DFT results

ZrO2, migration of the N_O–Va_O pair, monoclinic, 1+ charge state
functional: HSE06 hybrid DFT
remark: this method missed its lab check
activation energy for migration in the (1 0 0) plane: 2.21 eV

bilayer ruthenate Ru2Ca3O7, Va_Ca migration, path: the easiest
functional: r²SCAN on a learned potential's paths
diffusion energy barrier: 1.07 eV

Ga2O3, diffusion of interstitial chromium, β-phase, 3+ charge state, unpaired electrons: 3
functional: r2SCAN meta-GGA
remark: In r2SCAN a form with the displaced host atom further from the guest, or the host further rearranged, lies up to 0.3 eV below the lowest compact form; By the program's test, r2SCAN's top is a crossing of two electronic states, and not a smooth saddle; this method missed its lab check
migration energy barrier in the [0 0 1] direction: 1.43 eV

HfO2 [Pca21], Au migration by the interstitial mechanism, polar orthorhombic, charge -1
functional: r2SCAN meta-GGA
remark: In r2SCAN a form with the displaced host atom further from the guest, or the host further rearranged, lies up to 0.1 eV below the lowest compact form
energy barrier for migration along [0 0 1]: 1.36 eV
upper limit of the migration energy within the (0 1 0) plane: 1.48 eV
upper-bound estimate of the three-dimensional migration energy barrier: 2.66 eV

AlAs [F-43m], Sb migration by the interstitial mechanism, zinc-blende, charge -1
functional: r2SCAN meta-GGA
remark: In r2SCAN a form with the displaced host atom further from the guest, or the host further rearranged, lies up to 0.6 eV below the lowest compact form
3D migration energy barrier Em: 0.70 eV

BAs, diffusion of interstitial antimony, zinc-blende, 1+ charge state
functional: RPA+ on HSE06's orbitals
remark: this method missed its lab check
energy barrier for migration in three dimensions: 3.01 eV

GaP, diffusion of interstitial arsenic, 1+ charge state
functional: RPA+ on HSE06's orbitals
energy barrier for migration in three dimensions: 0.84 eV

MoY6O12 [R-3], Va_O migration, ion charge: -2, path: the easiest
functional: r²SCAN on a learned potential's paths
remark: The barrier in all three directions came out 0.07 eV below that of the easiest path, which can't be so. The two calculations differ in their size corrections or in the hops that they took to DFT, and both are that unsure
diffusion energy barrier: 0.83 eV

GaSb, diffusion of interstitial bromine, 1- charge state
functional: HSE06 hybrid DFT
remark: In r2SCAN, at the highest saddle, a mostly filled level lies 0.26 eV above the host's conduction edge, so with that method's gap the defect may not hold this charge there; not checked against measurements
energy barrier for migration in three dimensions: 0.83 eV

ZnTe, migration of the Mg_Zn–Va_Zn pair, 2- charge state
functional: HSE06 hybrid DFT
3D migration energy barrier Em: 1.34 eV
energy of the highest-lying transition state in which the impurity atom moves: 0.71 eV

La2O3, migration of the Be_La–Va_La pair, hexagonal, 4- charge state
functional: RPA+ on HSE06's orbitals
remark: The guest and the vacancy have formal charges of one sign, so they may repel, and be kept together only by the definition; In earlier runs, with structures that HSE06 relaxed itself, its barrier was 0.81 eV, so r2SCAN's may not suit this or the later methods; this method missed its lab check
activation energy for migration in the (0 0 1) plane: 1.09 eV

GaN [P63mc], Mg migration by the interstitial mechanism, wurtzite, charge +2
functional: r2SCAN meta-GGA
3D migration energy barrier Em: 2.07 eV

SiC [F-43m], As migration by the vacancy mechanism, 3C, on Si's site, paired with a vacancy of Si, charge 0, unpaired electrons: 1
functional: HSE06 hybrid DFT
3D migration energy barrier Em: 4.90 eV
energy of the highest-lying transition state in which the impurity atom moves: 4.90 eV

InGaAs2, Au migration by the interstitial mechanism, ordered zinc-blende, charge +1
functional: r2SCAN meta-GGA
activation energy for migration in the (0 0 1) plane: 0.48 eV

Al2O3, diffusion of interstitial germanium, corundum, neutral charge state
functional: RPA+ on HSE06's orbitals
remark: this method missed its lab check
activation energy for migration in the (0 0 1) plane: 2.05 eV

C, diffusion of interstitial antimony, diamond-cubic, neutral charge state, unpaired electrons: 1
functional: RPA+ on HSE06's orbitals
remark: r2SCAN's value in the smaller cell, where this and the later corrections are taken, differs from the larger cell's by 0.35 eV; The program warned of lost_moment
energy barrier for migration in three dimensions: 5.84 eV